Calculated properties

Calculations on Ge2SiN4 in Fd-3m with HSE06@PBE yield a calculated minimum direct band gap of 2.939 eV.

With r2SCAN meta-GGA, we obtain for LaPtGa2 in Cmcm, no. 63 an E_form of -1.03 eV per atom.

With optB88-vdW, we obtain for NbW2S3Te3 in Cm (remark: doubtful: it includes the strain energy of another functional's geometry) an E_form of -0.60 eV per atom.

Calculations on Li2CoS2O8 in P21/c, no. 14 with PBE+U yield a calculated gap between occupied and unoccupied bands at the sampled k-points (may overestimate the band gap, reported as 0 below 0.1 eV) of 3.19 eV.

Calculations on Cu2GaAlSe4 in Aem2, no. 39 (+2.4% biaxial strain in the (001) plane) with LC-ωPBE yield a calculated minimum direct band gap of 5.515 eV.

Calculations on SrMg2Pd in Cmcm with MACE-MPA-0 (machine-learned potential) yield a mean atomic volume of 25.7 A^3/atom.

Calculations on Hf4InC2Sb in P-6m2, no. 187 (at 7.5 GPa) with r2SCAN meta-GGA yield a ΔV/V_0 of -4.515 %.

With PET-OMat-S (machine-learned potential), we obtain for Al7PSb6 in I-4m2 an elastic constant C44 of 37.73 GPa, a ν_H of 0.265, a H_V (empirical estimate) of 4.371 GPa, a polycrystalline longitudinal elastic wave velocity v_l of 4.800 km/s, a shear sound speed (polycrystalline) of 2.714 km/s and a Debye temperature Θ_D from the average sound velocity of 293.6 K.